Li4FeHfO6 [#5] | r2SCAN+U | energy of formation -2.43 eV per atom
Sc4Ni2PdCu [#166] | r2SCAN | energy of formation -0.52 eV per atom
Y7RhBr12 [#148] | r2SCAN+rVV10 | energy of formation -1.84 eV per atom
Y2NiPt [P21/m] | r2SCAN | energy of formation -0.85 eV per atom
Hf2PdPt3 [#99] | r2SCAN | energy of formation -1.05 eV per atom
K2Zn3F8 [#12] | r2SCAN | energy of formation -2.73 eV per atom
La4GeBiS2 [#10] | r2SCAN+rVV10 | energy of formation -1.77 eV per atom
La2Pt2Au3 [#12] | r2SCAN | energy of formation -0.89 eV per atom
Sr2CeZnS5 [#36] | r2SCAN | energy of formation -1.97 eV per atom
TiNiAl5 [#123] | r2SCAN | energy of formation -0.45 eV per atom
CsTlTeSe3 [#63] | r2SCAN+rVV10 | energy of formation -0.49 eV per atom
vanadium dioxide (VO2) [#62] | r2SCAN+U | energy of formation -2.39 eV per atom [observed: VO2 (II): formation enthalpy = -721 kJ/mol (298 K)]
TlBaBr3 [#63] | r2SCAN+rVV10 | energy of formation -1.83 eV per atom
HfNi2Ir [#123] | r2SCAN | energy of formation -0.62 eV per atom
eta2-CuAl [C2/m] | r2SCAN | energy of formation -0.24 eV per atom [observed: formation enthalpy = -9.8 kcal/mol, or -0.212 eV/atom (298 K)]
Zr2RuCu [P4/mmm] | r2SCAN | energy of formation -0.39 eV per atom
CsRbZrCl6 [#163] | r2SCAN+rVV10 | energy of formation -2.29 eV per atom
Er4Pt9Al24 [#2] | r2SCAN | energy of formation -0.99 eV per atom
Mg6Si2N [Fm-3m] | r2SCAN | energy of formation -0.28 eV per atom
Sc4BBr2Cl3 [#12] | r2SCAN | energy of formation -1.76 eV per atom
Ti2Ni [#227] | r2SCAN | energy of formation -0.28 eV per atom [observed: formation enthalpy = -80.4 kJ/mol (298 K)]
Ta2Pd8Al [#71] | r2SCAN | energy of formation -0.48 eV per atom
NaCo(CO3)(PO4) [P21] | r2SCAN+U | energy of formation -1.74 eV per atom
Y2Ni4GeSi3 [P-4m2] | r2SCAN | energy of formation -0.82 eV per atom